Simulation summary

Calculations on hydrogen replacing one silicon atom in the outermost layer of the (0001) surface of Ti5Si3 terminated by silicon and titanium (including vacancy formation, with H sitting at the side of the vacancy) with BEEF-vdW on rescaled rev-vdW-DF2 geometries (remark: the same calculation in rev-vdW-DF2 missed its lab check on pure metals; not fully relaxed; metastable, as the impurity lies lower away from the site) yield a substitution energy of H for Si, H from gaseous ½ H2, Si returned to solid Si of 1.45 eV and an impurity segregation energy, E(this site) − E(same site type 5.1 Å deep) of -1.65 eV.
Calculations on a defect pair of substitutional Sr on the Hf site and substitutional Ta on the Hf site in monoclinic HfO2 (minimum-energy configuration at every charge state) with DFT-HSE06 (remark: not checked against measurements) yield a minimum eigenvalue of the elastic dipole tensor P(q = -1), electron chemical potential at the VBM (positive for a defect that expands the host) of 7.9 eV, an intermediate principal component of the defect elastic dipole in charge state -1, Fermi energy at the valence-band maximum, positive for a defect that expands the host of 12.7 eV and a largest eigenvalue of the defect force-dipole tensor at charge -1, with the Fermi level at the valence band edge (positive when the defect expands the lattice) of 19.0 eV.
With DD-r²SCAN + one-dimensional multiphonon theory with HSE06 coupling, we obtain for a defect pair of substitutional B on the Ga site and a vacancy on the As sublattice in gallium arsenide (GaAs) (net spin moment: 1 μB for charge 0, 0 μB for charge -1, metastable defect configuration for charge 0) (remark: the same atoms are lower as another defect; a lower electronic state was found; the pair isn't bound at some charges; one vibration describes it poorly; the carrier moves to other atoms on the way, and a lower barrier may exist; other routes probably dominate; such values missed their lab check badly, and real capture can be far faster) a direct non-radiative multiphonon capture cross-section for holes at room temperature, defect initially in charge state -1 of 9.7e-23 cm².
With rev-vdW-DF2, we obtain for PH3 on Si-terminated hexagonal MoSi2(10-11) a nearest surface Mo distance from adsorbate P of 2.48 Å and a maximum P–H bond distance in the adsorbate of 1.44 Å.
Calculations on one Kr atom in amorphous SiCN:H with a hydrogen content of 21 at.% (simulation cell Si46N32C26H28) (at one cell's bottleneck, in a ring of 10 Si, 7 C and 3 N atoms, centred 1.73 Å from the nearest atom of the undisturbed glass, closest contact Kr to H 2.34 Å) with PBE0-D3(BJ) on r²SCAN+rVV10 geometries (remark: not checked against measurements; the glass is a bond-switching model; counted from a lower form of the glass) yield a diffusion energy barrier ΔE_diff (top of the easiest pathway through the glass, with the lowest-energy site as zero) of 1.32 eV.
Calculations on H interstitial in amorphous In-Al-O (In:Al = 2:1) with HSE06 (relaxed in HSE06) (remark: a learned potential made the glass; not checked against measurements) yield a standard deviation across sites of the minimum activation energy for a single proton jump to another O, in the +1 charge state of 0.21 eV.
With LAK ΔSCF on r²SCAN geometries, we obtain for an O atom (bonded to 2 Si at 1.63 Å and 1 La at 2.71 Å; bonded to the added La; 4.5 Å into the amorphous SiO2 from the electrode's outer plane) at La on Si's site (3.0 Å into the amorphous SiO2 from the electrode's outer plane) in a stack of W(110)–amorphous SiO2–W(110) junction with O added at an areal density of 1.8 nm⁻² (remark: atoms' shifts narrowly missed their lab check; one small model of the interface; the stack has a lower, rebuilt form; includes a wider rearrangement of the stack; atoms move off their sites; the oxide's binding energies are probably too high) an O 1s core-electron binding energy (CEBE) from the Fermi level, with one-line calibration to experiment of 533.53 eV.
With r²SCAN+rVV10 on rescaled r²SCAN geometries, we obtain for P trapped at a vacancy in Pt (space group Fm-3m) (P next to 8 Pt, including the vacancy's formation, P taken from PH3 with release of H2) (remark: not checked against measurements; run without spin, though r2SCAN would give the crystal moments) a heat of solution without zero-point correction of -0.10 eV and an energy of solution corrected for zero-point vibrations using r2SCAN frequencies of -0.30 eV.
With DFT (LDA), we obtain for Al0.67Sc0.33N in the zinc blende structure with titanium occupying 8.33% of the cation sites and carbon 8.33% of the anion sites (cell and ions relaxed to zero stress, single Al28Sc16Ti4C4N44 SQS cell) (remark: not checked against measurements) a total energy relative to the wurtzite structure of 133.8 meV per formula unit.
Calculations on the reaction As-Se + HCl → As-Cl + H-Se of one molecule with one As-Se bond in amorphous phase of As2Se3 (site-averaged over 3 representative bonds) with PBE0-D3(BJ) on r²SCAN+rVV10 geometries (remark: the same calculation in r2SCAN+rVV10 missed its lab check on reaction energies; a learned potential made the glass; many such bonds gave no path; at some sites it includes a lasting rearrangement of the glass) yield an E(product) − E(empty glass) − E(free molecule) of 0.21 eV.
With HSE06 on r²SCAN geometries, we obtain for an O atom (bonded to 1 In and 2 Ga; 2.58 Å from the defect) at interstitial H (charge -1; as H on metal; nearest metals In at 1.8 Å, In at 1.9 Å, Ga at 2.9 Å, Ga at 3.0 Å and Ga at 3.1 Å) in amorphous In-Ga-Zn oxide (In:Ga:Zn = 3:2:1) (remark: such values missed their lab check; a learned potential made the glass; usually not the lowest form at this charge; includes a lasting rearrangement of the glass) an electric quadrupole coupling constant C_Q of the O-17 nucleus of 6.32 MHz.
With transition-state theory on RPBE with r²SCAN+rVV10's prefactor, we obtain for a single Pb adatom on TiN(111) with 1 ML of O occupying the sites of the next N layer (remark: the same calculation in r2SCAN+rVV10 missed its lab check on barriers; an idealized termination) an adatom hop rate per path along the easy diffusion direction at 25 °C of 7.9e+07 s⁻¹, an adatom hop rate per path along the easy diffusion direction at 100 °C of 5.8e+08 s⁻¹, an adatom hop rate per path along the easy diffusion direction at 250 °C of 5.6e+09 s⁻¹ and an adatom hop rate per path along the easy diffusion direction at 400 °C of 2e+10 s⁻¹.
Calculations on cleavage fracture on a (10-10) plane decorated with Pd_Ta substitutional defects in hexagonal tantalum nitride (TaN) (space group P-6m2, #187) (WC-type lattice, Pd density 2.95 nm⁻² or 1 in 4 primitive plane cells, charge-neutral cell, cut between atomic layers 1.70 Å apart, exposing N on one side and Ta on the other) with DFT-r2SCAN (remark: not checked against measurements; r2SCAN probably overstates the clean faces' magnetism; the clean faces are a reconstruction, which may need heat to form) yield a relaxed ΔW_sep per Pd atom (bulk-to-surface E_seg, negative if embrittling) of -0.80 eV, a relative shift of the relaxed separation work from the pure-crystal value of -9.1 % and a Griffith work of fracture after relaxation (both fracture surfaces together) of 3.79 J m-2.
Calculations on the aqueous oxidation of the Ge-Ge bond of GeH2(GeH3)-GeH3 (a cluster model of germanium) by HO2⁻ (no further explicit waters, etchant at 1 mol/L, one-step oxidation) with ωB97M-V/SMD//B3LYP-D4 (remark: this method missed its lab check; with so few waters the barrier may be far off; ωB97M-V's barriers for Ge and SiGe are far above those from measured etch rates) yield a gas-phase electronic contribution to ΔG‡ at 25 °C of -117.6 kJ/mol, a continuum solvation correction ΔΔG_solv to the free-energy barrier at 25 °C of 172.2 kJ/mol, a zero-point correction to the Gibbs free energy barrier at 25 °C of -2.6 kJ/mol, a thermal enthalpy part of the Gibbs energy barrier at 25 °C of 2.1 kJ/mol and a −TΔS‡ at 25 °C of 34.6 kJ/mol.
Calculations on an H atom (of a hydroxyl; nearest O at 1.013 and 1.58 Å; its O has Zn at 2.01 Å (which has 4 O), In at 2.12 Å (4 O), Zn at 2.18 Å (5 O)) at interstitial H (charge -1; as a hydroxyl; nearest metals In at 2.3 Å, Zn at 2.3 Å, Zn at 2.6 Å, In at 2.7 Å and In at 2.8 Å) in non-crystalline In–Ga–Zn oxide with [In]:[Ga]:[Zn] = 3:1:1 with HSE06 on r²SCAN geometries (remark: such values missed their lab check, which had only other elements; a learned potential made the glass; it may ionize in a larger cell; metals trap two of the electrons, and in HSE06 such forms are almost never as stable as charge +1) yield a ²H quadrupole coupling C_Q (eQV_zz/h) of 0.165 MHz and an asymmetry parameter of the nuclear quadrupole interaction of 0.08.
Calculations on P on Si's site next to P on Si's site in Si2N2O (space group Cmc21) (charge +1, spin 1/2, about C1 symmetry, nucleus: Si with 1 O at 1.61 Å and 3 N at 1.71 to 1.75 Å, 3.01 Å from the atom with the most spin) with r²SCAN on HSE06 geometries (remark: this charge is never the stable one; the isotropic part lacks core polarization) yield a ²⁹Si isotropic hyperfine coupling constant of -16.9 MHz and an axial component b of the ²⁹Si hyperfine tensor (A∥ = a + 2b) of -1.66 MHz.
With r²SCAN+rVV10, we obtain for a Si atom (in ClH2Si; bonded to 2 H and Cl, and to O of the surface) of reacted SiH2Cl2 (split into ClH3OSi (with OH from the slab, with no bond to the surface) and Cl (on Al)) on hydroxylated α-Al2O3(0001) surface with 5.1 terminal and 5.1 bridging OH groups per nm² (θ = 0.73 nm⁻²) (remark: other products may be lower) a r(Si-H) of 1.47 Å, a r(Si-Cl) of 2.08 Å, a d(Si–O_surf) of 1.64 Å and a height above the topmost non-hydrogen atom of the adsorbate-free surface of 1.6 Å.
With r²SCAN+rVV10, we obtain for the reaction O-SnI3* + H2O → O-SnI2(OH)* + HI (co-reactant's ligand exchange; following O-H* + SnI4 → O-SnI3* + HI; the grafted Sn is bonded to two O of the surface; one surface proton has also moved) on hydroxylated wurtzite ZnO(0001) surface with a bridging OH density of 5.6 nm⁻² (surface cell area 1.08 nm²) (remark: other bonds change too; the polar slab has an unscreened field) a change in zero-point energy from the separated reactants to the separated products of -0.10 eV.
Calculations on the gas-phase dissociation YEt2(NH2) → YEt(NH2) + C2H5 with CCSD(T)//ωB97X-D3(BJ) (remark: not checked against measurements) yield a BDE at 0 K of 2.77 eV.
With r²SCAN ΔSCF on r²SCAN+rVV10 geometries, we obtain for a surface Zr atom (bonded to 6 O, and to O of the adsorbate; 1.3 Å below the adsorbate-free surface's top heavy atom) beside intact adsorbed CO2 on pristine (-111) facet of m-ZrO2 (θ = 0.75 nm⁻²) (remark: its lab check passed, but had no case like this; less sure for a transition metal in a compound) a Zr 3d5/2 core-level shift with respect to the substrate line of 0.08 eV, an initial-state Zr 3d5/2 chemical shift referenced to the substrate signal of 0.01 eV and a final-state (screening) contribution to the Zr 3d5/2 binding energy shift from the substrate line of 0.07 eV.
With r²SCAN+rVV10//rev-vdW-DF2, we obtain for the reaction Ti(N(CH3)2)3(Cp)* → Ti(N(CH3)2)3* + (Cp)* on Si-terminated C54-TiSi2(111) precovered with 7.7 CH3 per nm² (1.82 nm² surface supercell) (remark: the same calculation in rev-vdW-DF2 missed its lab check on clean surfaces' barriers; the surface itself rearranges; only an estimate, as no saddle converged) a transition-state level on the energy profile, with the gas-phase reactant as zero of 1.56 eV.
Calculations on the gas-phase reaction MoHCl3 + H2 → MoH2Cl2 + HCl with transition-state theory with Eckart tunneling on PW6B95-D3(BJ)//ωB97X-D3(BJ) (remark: the same calculation in ωB97M-V missed its lab check on rates) yield a log10 k_HPL at 100 °C (k in cm³/molecule/s) of -30.2, a log10 k_HPL at 200 °C (k in cm³/molecule/s) of -26.2, a log10 k_HPL at 300 °C (k in cm³/molecule/s) of -23.6 and a log10 k_HPL at 400 °C (k in cm³/molecule/s) of -21.7.
Calculations on one impact of a neutral 75 eV Ar atom on reconstructed clean β-Si3N4(0001) (incident along the normal, aimed at a point 0.1 Å from the highest Si atom, on a line that passes 0.10 Å from Si 0.6 Å below the top and 1.66 Å from N at the top, slab at 0 K, at the moment of the greatest force on the projectile) with PBEsol on r²SCAN geometries (remark: not checked against measurements; one trajectory, not a mean) yield a PE vs. resting slab + distant projectile of 36.53 eV.
Calculations on substitutional As on the Mg site in tetragonal magnesium zinc selenide (MgZnSe2) (space group P-4m2, #115) (chemically ordered alloy) with DD-RSH-CAM yield a ZPL (h⁺ capture at q = 0) of 2.38 eV, a lattice relaxation energy for hole capture by the 0 charge state of 1.04 eV, a mean phonon energy ħω for hole capture at q = 0 of 16 meV, a lower bound on the Huang–Rhys factor S for hole capture in charge state 0 of 65.1, a classical barrier ΔEb for non-radiative hole capture in the 0 charge state of 0.43 eV and a vertical emission energy for radiative hole capture by the 0 state of 1.34 eV.